Calculations on a sheet of SnGeBiSb3Se8 with r²SCAN (remark: doubtful) yield an E_vac − E_CBM of 5.49 eV. With LDA, we obtain for the LiPd2Sn(110) surface (Fm-3m) (8.9 Å slab) a work function φ of 4.50 eV. With LDA, we obtain for the L10 NiFe(110) surface (8.7 Å slab) a work function φ of 4.59 eV. With PBE, we obtain for Ta2Mo2O11 (R-3m) (remark: doubtful: it includes the strain energy of another functional's geometry) an E_form of -2.40 eV/atom. Calculations on PbSi3C4 (P3m1) with PBEsol yield an E_form of 0.36 eV/atom. Calculations on Ba2LaPO6 (Fm-3m) with PBEsol yield a lattice parameter a of 8.191 angstrom, a D_calc of 6.533 g/cm^3, an average nearest-neighbor distance of 2.040 angstrom and an average bond length from Ba to its 12 closest atoms of 2.912 angstrom. Calculations on a neutral As-on-Ge antisite (site 1 of 2) in a sheet of GeAsSe (24-atom cell) with PBEsol yield an E_vac − E_CBM of 4.34 eV. With PBE+D3(BJ), we obtain for a sheet of MnS2 (P-1) (thickness 1 layer) an average nearest-neighbor distance of 2.214 angstrom, a height difference Δz between the highest and lowest atoms of 3.241 angstrom, a lattice parameter a of 6.026 angstrom and a lattice constant b of 6.136 angstrom.